Na2AgCuCl5 [Cmc21] was studied in r2SCAN+U, where its electrons per atom (filled shells, Ag 4d) equals 9.8, its band centre from the Fermi level (filled shells, Ag 4d) equals -2.45 eV, its electrons per atom (filled shells, Cu 3d) equals 9.5, its band centre from the Fermi level (filled shells, Cu 3d) equals -3.04 eV, its electrons per atom (filled shells, Cl 3p) equals 5.6 and its band centre from the Fermi level (filled shells, Cl 3p) equals -2.70 eV.
Ba2SrBiO6 [R-3] was studied in r2SCAN, where its states at Fermi level with spin-orbit coupling equals 0.58 per eV per atom.